Calculated properties

CaNi2GeP [I4mm, No. 107] | r2SCAN meta-GGA | Vzz(P): 5.16 ×10²¹ V/m² | η of the EFG at P: 0.00
RbK2AlP2 [Ibam, No. 72] | r2SCAN+rVV10 | ΔEf: -0.61 eV atom⁻¹
Au6Zn12Ga [R-3, No. 148] | r2SCAN meta-GGA | imaginary part of the interband dielectric function at 0.5 eV: 109 | imaginary part of the interband dielectric function at 0.75 eV: 61 | imaginary part of the interband dielectric function at 1 eV: 54 | imaginary part of the interband dielectric function at 1.25 eV: 49 | imaginary part of the interband dielectric function at 1.5 eV: 42 | imaginary part of the interband dielectric function at 2 eV: 33
Mg3Ir2Si [Fd-3m, No. 227] | r2SCAN meta-GGA | CIELAB lightness L*: 75 | a* (CIELAB colour): 4 | b* value: 0.00 | colour coordinate C* (CIELAB): 4
Y2Al2Sn [P4/mbm] | r2SCAN meta-GGA | tin 5p occupation number per atom: 2.8 | centre of gravity of the occupied Sn 5p states with respect to the Fermi energy: -3.11 eV
BiO2 [R3m, No. 160] | r2SCAN meta-GGA | minimum bismuth–oxygen bond distance d_min: 2.04 Å
Na5LuW4O16 [I41/a, No. 88] | r2SCAN + spin-orbit coupling | SOC-induced valence-band spin splitting: 0.00 meV | valence-band linear Rashba/Dresselhaus spin-splitting coefficient: 0.00 eV Å | spin splitting of the conduction band: 0.00 meV | conduction-band spin-splitting coefficient α: 0.00 eV Å
BaMgH4 [Cmcm] | r2SCAN meta-GGA | Vzz(Ba): 3.22 ×10²¹ V/m² | η of the EFG at Ba: 0.51 | Ba quadrupolar coupling constant CQ (absolute value): 18.4 MHz | Ba NQR frequency ν_NQR (highest line): 9.57 MHz | Vzz(Mg): 1.89 ×10²¹ V/m² | η of the EFG at Mg: 0.35
AgScSnSe4 [Imma, No. 74] | r2SCAN+rVV10 | silver 4d occupation number per atom: 9.8 | centre of gravity of the occupied Ag 4d states with respect to the Fermi energy: -3.37 eV | scandium 3d occupation number per atom: 1.5 | tin 5s occupation number per atom: 1.3 | centre of gravity of the occupied Sn 5s states with respect to the Fermi energy: -7.88 eV | tin 5p occupation number per atom: 2.0
CoPd2 [Pnma] | r2SCAN + spin-orbit coupling | local orbital moment on Co for spin quantisation along the a axis: 0.086 μB | Co orbital moment for magnetization along the c axis: 0.089 μB
MgB2C2 [Cmce, No. 64] | r2SCAN meta-GGA | average Bader volume of Mg: 5.3 Å³ | average Bader volume of B: 3.5 Å³ | average Bader volume of C: 17.7 Å³
SrY4Au5 [P4/mmm, No. 123] | r2SCAN meta-GGA | real part of the dielectric function at 633 nm: -4.3 | imaginary part of the dielectric function at 633 nm: 6.2
η-carbide Mo6Ni6C | r2SCAN meta-GGA | volume per atom: 12.2 Å3/atom
Dy2Fe17C3 [R-3m, No. 166] | r2SCAN meta-GGA (remark: metallic, and in good metals electrons carry most of the heat) | K/G: 1.88 | longitudinal elastic wave velocity (vl): 5.76 km/s | speed of sound (transverse waves): 3.22 km/s | average sound velocity: 3.58 km/s | Debye temperature: 460 K | κ_min: 1.3 W/m·K
In2Se5 [Cc, No. 9] | r2SCAN+rVV10 | shear modulus G: 10.0 GPa | elastic modulus: 25.9 GPa | Poisson's coefficient ν: 0.29 | volumetric mass density: 5.35 g cm⁻³ | bulk modulus of elasticity: 20.4 GPa | universal anisotropic index: 0.80
HfTi2PdN [P4/mmm, No. 123] | r2SCAN meta-GGA | real part of the dielectric function at 633 nm: 2.3 | imaginary part of the dielectric function at 633 nm: 18
Ca2MnSi2 [C2/m, No. 12] | r2SCAN meta-GGA | manganese 3d occupation number per atom: 5.6 | centre of gravity of the occupied Mn 3d states with respect to the Fermi energy: -3.46 eV | silicon 3p occupation number per atom: 3.8 | centre of gravity of the occupied Si 3p states with respect to the Fermi energy: -2.58 eV
L12 LuAl3 | r2SCAN meta-GGA | incompressibility: 88 GPa
Sr2CaBN3 [P4/mmm, No. 123] | r2SCAN meta-GGA | volume per atom: 16.5 Å3/atom
C9H13NO3 [P-1, No. 2] | r2SCAN+rVV10 | average Bader volume of C: 7.3 Å³ | average Bader volume of H: 5.7 Å³ | average Bader volume of O: 16.7 Å³ | average Bader volume of N: 10.6 Å³
Sr2Au3GaGe4 [P-4m2] | r2SCAN meta-GGA | absorption cross section per unit volume of a small sphere in water from 400 to 700 nm: 18 μm²/μm³ | absorption cross section per unit volume of a small sphere in water from 700 to 1350 nm: 6.7 μm²/μm³
IrCuGa3 [C2/m] | r2SCAN meta-GGA | iridium 5d occupation number per atom: 8.1 | centre of gravity of the occupied Ir 5d states with respect to the Fermi energy: -3.12 eV | copper 3d occupation number per atom: 9.7 | centre of gravity of the occupied Cu 3d states with respect to the Fermi energy: -3.78 eV | gallium 4s occupation number per atom: 1.1 | centre of gravity of the occupied Ga 4s states with respect to the Fermi energy: -7.13 eV
CaW2O6 [P1, No. 1] | r2SCAN+U | C24: 0.4 GPa | C25: 0.1 GPa | C26: 7.0 GPa | C34: 3.0 GPa | C35: -3.5 GPa | C36: 3.1 GPa
Ba4PbTeBr2 [P2/m, No. 10] | r2SCAN+rVV10 | Ba 5d contribution to N(EF) in states per eV per Ba atom: 0.26 | Pb 6s contribution to N(EF) in states per eV per Pb atom: 0.001 | Pb 6p contribution to N(EF) in states per eV per Pb atom: 0.62 | Te 5s contribution to N(EF) in states per eV per Te atom: 0.00 | Te 5p contribution to N(EF) in states per eV per Te atom: 0.004 | Br 4p contribution to N(EF) in states per eV per Br atom: 0.007
ScHf2Rh4Zn [R-3m] | r2SCAN meta-GGA | imaginary part of the interband dielectric function at 3 eV: 11 | imaginary part of the interband dielectric function at 5 eV: 16
Sc3AlC3 [Pnma] | r2SCAN meta-GGA | volume per atom: 12.8 Å3/atom
Y2Rh2Ga [Immm, No. 71] | r2SCAN meta-GGA | plasma frequency ωp: 3.70 eV | rms band velocity at the Fermi level: 4.60 ×10⁵ m/s | ρ0λ product: 18.1 ×10⁻¹⁶ Ω m² | minimum plasma frequency: 2.47 eV | highest plasma frequency ωp in any direction: 5.10 eV | resistivity × MFP along the best axis: 10.9 ×10⁻¹⁶ Ω m²
Na2CuSnSe4 [I-4] | r2SCAN+rVV10 | CBM effective mass: 1.90 m_0
NiCr2S4 [Fd-3m, No. 227] | r2SCAN meta-GGA | magnetization M: 0.57 μ_B/atom
CsOsO3N [Pnma, No. 62] | r2SCAN meta-GGA | energy separation between the two highest valence bands: 0.00 eV
Zr6MnGe2 [P-62m, No. 189] | r2SCAN meta-GGA | minimum zirconium–manganese bond distance d_min: 2.65 Å | minimum zirconium–germanium bond distance d_min: 2.86 Å
ZrS2 [R-3m, No. 166] | HSE06 hybrid DFT | calculated band-gap energy: 1.63 eV [experiment: ZrS2 (1T, P-3m1): band gap 1.68 eV]